DFT results

O1 Te1 Zr1 [No. 129], 2D form, 1L by mTASK => CBM effective mass 1.12 m_e
Br6 Ge1 Pb2 [No. 162] by r2SCAN+rVV10 => CBM effective mass 0.39 m_e
ScAl3As4S16 [I-4] by HSE06 => CBM effective mass 0.77 m_e
Fr2 I5 Na3 [No. 12] by HSE06 => CBM effective mass 0.29 m_e
Cl1 F2 Na1 Sn1 [No. 11] by r2SCAN => CBM effective mass 0.80 m_e
gamma-PdCl$_2$ [No. 14], 2D form, 2-layer by rVV10 => CBM effective mass 0.75 m_e
ordered Mg$_{0.25}$Hg$_{0.25}$Zn$_{0.5}$S [No. 8] by r2SCAN => CBM effective mass 0.19 m_e
ordered W$_{0.6}$Mo$_{0.4}$SSe [No. 8] by HSE06+D3(BJ) (remark: doubtful) => CBM effective mass 0.59 m_e
Na3 P2 Sb1 Sr3 [No. 189] by HSE06 => CBM effective mass 0.20 m_e
F14 In6 Se1 Te1 [No. 8] by LDA => CBM effective mass 0.62 m_e
Cl1 Sb1 Se1 [No. 12], 2D form, 2-layer by r2SCAN+D3(BJ) (remark: doubtful) => CBM effective mass 0.28 m_e
CdZn5Se4TeS [P3] by PBEsol => CBM effective mass 0.10 m_e